First-principles data

Formula; Symmetry; Case; Functional; Remark; Result
B-for-Sn substitution in a freestanding 1T-phase SnS₂ monolayer; -; -; r2SCAN+rVV10; "a lower bound, as the guest's own compounds aren't counted; not checked against measurements"; "neutral-state formation energy at Sn-rich chemical potentials, with alpha-phase boron as the B source 2.52 eV; neutral-state formation energy at S-rich chemical potentials, with alpha-phase boron as the B source 1.14 eV"
HfZrO4; P-1; interstitial Mg, an ordered alloy; HSE06; -; "dNN(Mg–O) at q = +2 1.89 Å; dNN(Mg–O) at q = +1 1.92 Å; dNN(Mg–O) at q = 0 1.93 Å"
gas-phase ion-pair formation e⁻ + Mg(NEtMe)(OH) → Mg(OH)⁻ + NEtMe⁺ (rearranged) + e⁻; -; -; B2GP-PLYP-D3(BJ)//ωB97X-D3(BJ); not checked against measurements; thermochemical reaction threshold ΔE(0 K) 7.02 eV
NiAl; Pm-3m; interstitial N, another low site, N next to 2 Al and 4 Ni, 1.43 Å from the nearest ideal Al site; RPBE on rescaled r2SCAN geometries; not checked against measurements; ZPE-uncorrected site energy measured from the r2SCAN-preferred nitrogen site (coordination of 2 Ni and 4 Al) 0.07 eV
Ti(OH)⁺ + O + 2e⁻ channel in electron ionization of gaseous TiO(OH); -; -; r2SCAN-D4//ωB97X-D3(BJ); "not checked against measurements; an electronic state is unsure"; thermochemical reaction threshold ΔE(0 K) 13.48 eV
amorphous In-Zn oxide (In:Zn = 1:1); -; "O atom (bonded to 1 In and 3 Zn; 3.46 Å from the defect) at interstitial H (charge -1; as a hydroxyl; nearest metals In at 2.3 Å, In at 2.7 Å, Zn at 2.8 Å, In at 2.8 Å and Zn at 3.0 Å)"; r2SCAN; "such values missed their lab check; a learned potential made the glass; it may ionize in a larger cell; metals trap two of the electrons, and in HSE06 such forms are almost never as stable as charge +1; includes a lasting rearrangement of the glass; the sign means little, as η is near 1"; "¹⁷O quadrupole coupling constant (C_Q) -1.35 MHz; asymmetry ηQ of the quadrupole coupling tensor 0.95"
a Si dangling bond (backed by three N) with Sb in place of the Si near the interface of SiO2 on Si3N4; -; 2.0 Å into the amorphous Si3N4 from interface 1; TASK; "one site in one model; a metastable level in HSE06; the defect moves or rebonds away from this site; the same calculation in HSE06 missed its lab check"; (-1/-2) charge transition level above the VBM of amorphous Si₃N₄ 2.63 eV
bcc Mo(001) / fcc Rh(001) junction; -; listed from the bottom up, matched at 10:13 surface cells, strained by up to 1.4%, each crystal's close-packed rows turned from the last one's by 15°; r2SCAN; an idealized interface; "σ_Bader(Mo, bottom) 6.0 e/nm²; areal Bader charge density of the top Rh -6.0 e/nm²"
bare copper(111); -; "reaction Hf(NMe2)4 → Hf(NMe2)3* + NMe2* (Hf(NMe2)4 = tetrakis(dimethylamido)hafnium) at a full inhibitor layer of HCOOH (bound by HCOOH → CHO2* + ½ H2; 6.7 per nm²), 1.48 nm² cell"; r2SCAN+rVV10; the inhibitors move aside, over an unknown barrier; "transition-state Bader charge of the reacting Cu atom 0.26 e; transition-state Bader charge of the reacting Hf atom 2.56 e; transition-state Bader charge of the reacting N atom -1.05 e"
elementary step CH₂N* + * → CH₂* + N* on TaSi₂(10-12) with Si termination; -; -; RPBE//rev-vdW-DF2; "not checked against measurements; the surface itself rearranges"; surface reaction energy ΔE, each adsorbate in its own cell -0.45 eV
phosphorus–mercury neutral-atom pair in isolation; -; lowest electronic state found, relative to the separate atoms; scalar-relativistic Hartree-Fock; not checked against measurements; "pair potential V(r) at r = 0.25 Å 11095.2 eV; pair potential V(r) at r = 0.3 Å 7112.6 eV; pair potential V(r) at r = 0.35 Å 4794.4 eV; pair potential V(r) at r = 0.4 Å 3341.1 eV; pair potential V(r) at r = 0.45 Å 2375.8 eV; pair potential V(r) at r = 0.5 Å 1724.3 eV"
diamond cubic Si; Fd-3m; interstitial Ru, charge 0, spin 1, about Td symmetry, nucleus: Ru with 10 Si at 2.43 to 2.74 Å, part of the defect and with the most spin; r2SCAN on HSE06 geometries; -; atomic spin population (Voronoi partitioning) 0.979 electrons